First-principles data

With r2SCAN+rVV10, we obtain for CsRbEu2Bi2 (P4mm) a mh* (ab plane) of 34 m₀.

With r2SCAN+rVV10, we obtain for FrSeH (I4/m, no. 87) a mh* (ab plane) of 2.7 m₀ and a c-axis hole effective mass of 0.76 m₀.

Calculations on KGdHgS3 (Cmcm, no. 63) with r2SCAN+rVV10 yield a hole effective mass along the b axis of 0.60 m₀, a hole effective mass along a of 2.1 m₀ and a c-axis hole effective mass of 2.5 m₀.

Calculations on NaUO(PO4) (C2/c) with r2SCAN+U yield a hole effective mass along the b axis of 33 m₀.

With DFT-r2SCAN, we obtain for CaCuAs (P63/mmc, no. 194) a mh* (ab plane) of 0.14 m₀ and a c-axis hole effective mass of 0.78 m₀.

Calculations on CdFe3(CO3)4 (P1, no. 1) with r2SCAN+U yield an effective mass of holes at 3° to the b-axis of 42 m₀.

With r2SCAN+rVV10, we obtain for BiCl2F (Immm) a hole effective mass along the b axis of 0.60 m₀, a hole effective mass along a of 2.3 m₀ and a c-axis hole effective mass of 24 m₀.

Calculations on SrGa2Br8 (C2/m, no. 12) with r2SCAN+rVV10 yield a hole effective mass along the b axis of 3.1 m₀, a mh* (12° from c*) of 4.4 m₀ and a hole band mass in a direction inclined at 12° to [100] of 7.1 m₀.

Calculations on silver monofluorophosphate (C2/c, no. 15) with DFT-r2SCAN yield a hole band mass in a direction inclined at 2° to [100] of 3.9 m₀, a hole effective mass along the b axis of 11 m₀ and a mh* (2° from c*) of 35 m₀.

Calculations on strontium selenogallate (I422, no. 97) with r2SCAN+rVV10 yield a mh* (ab plane) of 0.71 m₀ and a c-axis hole effective mass of 1.1 m₀.

With r2SCAN+rVV10, we obtain for CsFeP2S7 (C2, no. 5) a hole mass 7° off [10−1] of 2.3 m₀, a hole effective mass along the b axis of 3.0 m₀ and a hole mass 8° off [101] of 3.8 m₀.

With r2SCAN+rVV10, we obtain for C10H12S4 (P-1, no. 2) a mh* (20° from a*) of 1.0 m₀, a hole mass 20° off [1−10] of 1.5 m₀ and a hole effective mass at 7° from the c axis of 7.9 m₀.

Calculations on C6H18N4O4 (P21/c) with r2SCAN+rVV10 yield a mh* (3° from c*) of 8.6 m₀ and a hole effective mass along the b axis of 10 m₀.

With r2SCAN+U, we obtain for MnZr4(PO4)6 (R-3, no. 148) a mh* (ab plane) of 5.4 m₀ and a c-axis hole effective mass of 3.9 m₀.

With DFT-r2SCAN, we obtain for Ag2HgOCl2 (Cmc21, no. 36) a hole effective mass along a of 1.5 m₀, a c-axis hole effective mass of 2.6 m₀ and a hole effective mass along the b axis of 3.3 m₀.

With DFT-r2SCAN, we obtain for Na3NdTb2S6 (C2/m, no. 12) a mh* (3° from c*) of 1.4 m₀ and a hole mass transverse to that direction of 1.2 m₀.

With DFT-r2SCAN, we obtain for MoMn2P12 (C2/c, no. 15) a hole effective mass along the b axis of 1.8 m₀, a hole band mass in a direction inclined at 22° to [100] of 7.8 m₀ and a mh* (22° from c*) of 11 m₀.

Calculations on Tl2Cd3Cl8 (C2/m, no. 12) with r2SCAN+rVV10 yield a hole band mass in a direction inclined at 8° to [100] of 1.1 m₀, a hole effective mass along the b axis of 2.1 m₀ and a mh* (8° from c*) of 4.2 m₀.

Calculations on WMoTe2Se2 (P3m1, no. 156) with r2SCAN+rVV10 yield a mh* (ab plane) of 0.60 m₀.

With r2SCAN+rVV10, we obtain for HgZrI2 (R3m) a mh* (ab plane) of 0.44 m₀.

With DFT-r2SCAN, we obtain for LiRhF6 (R-3, no. 148) a mh* (ab plane) of 33 m₀ and a c-axis hole effective mass of 26 m₀.

With r2SCAN+U, we obtain for NaCr(CO3)(SO4) (P21, no. 4) a mh* along [101] of 6.3 m₀ and a hole effective mass along the b axis of 15 m₀.

With DFT-r2SCAN, we obtain for K3B6O10Br (R3m, no. 160) a mh* (ab plane) of 27 m₀ and a c-axis hole effective mass of 20 m₀.

Calculations on LiOsO2F2 (P21/c, no. 14) with DFT-r2SCAN yield a c-axis hole effective mass of 0.94 m₀ and a hole effective mass along the b axis of 9.2 m₀.

With r2SCAN+rVV10, we obtain for BaCaZnP2 (Cmc21, no. 36) a hole effective mass along a of 0.19 m₀, a hole effective mass along the b axis of 1.4 m₀ and a c-axis hole effective mass of 1.4 m₀.

Calculations on Cu2C5NH4SCl (Pc, no. 7) with DFT-r2SCAN yield a hole band mass in a direction inclined at 6° to [100] of 0.53 m₀, a mh* (6° from c*) of 3.5 m₀ and a hole effective mass along the b axis of 20 m₀.

With r2SCAN+rVV10, we obtain for Sm2USe5 (Pnma) a hole effective mass along the b axis of 0.68 m₀ and a c-axis hole effective mass of 4.7 m₀.

Calculations on TbTmSi2O7 (C2, no. 5) with DFT-r2SCAN yield a hole mass 3° off [10−1] of 1.8 m₀ and a hole mass transverse to that direction of 4.8 m₀.

Calculations on Li2PbUO6 (R3) with DFT-r2SCAN yield a mh* (ab plane) of 1.6 m₀ and a c-axis hole effective mass of 1.2 m₀.

With r2SCAN+rVV10, we obtain for Hf2ZrS6 (C2/m) a hole mass 19° off [10−1] of 0.42 m₀, a hole effective mass along the b axis of 1.9 m₀ and a hole mass 22° off [101] of 1.9 m₀.

Calculations on lanthanum orthotellurate (P212121, no. 19) with DFT-r2SCAN yield a hole effective mass along the b axis of 8.0 m₀, a hole effective mass along a of 8.7 m₀ and a c-axis hole effective mass of 11 m₀.

With r2SCAN+rVV10, we obtain for Ca4Bi2Te (I-42d, no. 122) a mh* (ab plane) of 0.36 m₀ and a c-axis hole effective mass of 0.57 m₀.